First-principles data

B2NP (No. 160), ε_[0001] = +1.6%, uniaxial / GFN1-xTB (tight binding) / frequency of the lowest Γ-point optical mode (negative values denote imaginary frequencies): 284.2 cm⁻¹
InGa3Al2N6 (No. 8) / PET-OMat-S (machine-learned potential) / frequency of the lowest Γ-point optical mode (negative values denote imaginary frequencies): 99.09 cm⁻¹
Cs2BaPbBr6 (No. 123) / MACE-MPA-0+D3(BJ) (machine-learned potential) / frequency of the lowest Γ-point optical mode (negative values denote imaginary frequencies): -34.05 cm⁻¹
ZnGeN2 (R3m), at 5 GPa / PET-OMat-S (machine-learned potential) / frequency of the lowest Γ-point optical mode (negative values denote imaginary frequencies): 120.1 cm⁻¹
MgSnN2 (R3m), +3% biaxial strain in the (11-20) plane / PBEsol / frequency of the lowest Γ-point optical mode (negative values denote imaginary frequencies): 118.5 cm⁻¹
In3GaAl2As6 (No. 156) / PET-OMAD-S (machine-learned potential) / frequency of the lowest Γ-point optical mode (negative values denote imaginary frequencies): 29.88 cm⁻¹
TaTiAl6 (C2/m) / PET-MAD-S 1.6 (machine-learned potential) / frequency of the lowest Γ-point optical mode (negative values denote imaginary frequencies): 158.3 cm⁻¹
InGaS2 (No. 160) / PBE+D3(BJ) / frequency of the lowest Γ-point optical mode (negative values denote imaginary frequencies): 56.50 cm⁻¹
LaScHf2O7 (No. 5) / MACE-MPA-0+D3(BJ) (machine-learned potential) / frequency of the lowest Γ-point optical mode (negative values denote imaginary frequencies): 44.37 cm⁻¹
RuMg (No. 123) / WC / frequency of the lowest Γ-point optical mode (negative values denote imaginary frequencies): 203.4 cm⁻¹
LaRuSi (No. 129), (001) in-plane biaxial strain of -3% / SevenNet-0 (machine-learned potential) / frequency of the lowest Γ-point optical mode (negative values denote imaginary frequencies): 66.32 cm⁻¹
germanium monoselenide, sheet, uniaxially strained by +1.5% along a shortest lattice vector / PBEsol / frequency of the lowest Γ-point optical mode (negative values denote imaginary frequencies): 47.11 cm⁻¹